Computed values

Crystal	Space group	System	Functional	Remark	Surface energy [J/m2]
V3GaC2 (10-11) surface	P63/mmc	-	r²SCAN	-	2.2
TaMo2 (116) surface	I4/mmm	-	r2SCAN+rVV10	-	3.6
HfMoAl (201) surface	Cmcm	-	r²SCAN	-	2.4
Ga3SbTe3 (001) surface	Cm	-	r2SCAN+rVV10	may be polar	0.5
ZnBeTe2 (210) surface	P-4m2	-	r²SCAN	-	0.5
lead metagermanate (3-1-21) surface	R-3	-	r²SCAN	-	0.5
sodium gallate (10-14) surface	R-3m	-	r2SCAN+rVV10	-	0.9
TaGe (031) surface	Immm	-	r²SCAN	-	1.8
SrCu4As2	R-3m	(11-20) surface	PBEsol	-	0.9
Sc4SeS2 (10-14) surface	R-3m	-	r²SCAN	-	0.9
LiBC4N4	P-43m	(100) surface	r²SCAN	-	0.3
MoBe12 (112) surface	I4/mmm	-	r²SCAN	-	2.5
LiSr17Cu18P18 (10-10) surface	P3m1	-	r²SCAN	-	0.8
Bi2Sn3Te6	R-3m	(0001) surface	r²SCAN	-	0.0
Dy2Ni3Si5 (101) surface	Ibam	treated as non-magnetic	r²SCAN	-	1.5
Pd12GaBi3 (114) surface	P4/mmm	-	r²SCAN	-	1.0
Ba2Rh2Pb (20-1) surface	C2/c	-	r²SCAN	-	0.6
Zr2GaSb3 (111) surface	P-4m2	-	r²SCAN	-	1.1
double perovskite Ca2NiWO6 (010) surface	-	-	r2SCAN+U	-	1.2
Lu2Cu2Sn	P4/mbm	(310) surface	r²SCAN	-	1.4
Rb2Hg3Se4 (011) surface	Ibam	-	r2SCAN+rVV10	-	0.3
Ba2La2MgTi3O12 (11-26) surface	R-3m	-	r²SCAN	-	1.1
SrAl2Sb2O7 (0001) surface	R32	-	r²SCAN	-	0.8
PtIn	C2/m	(101) surface	r²SCAN	-	1.2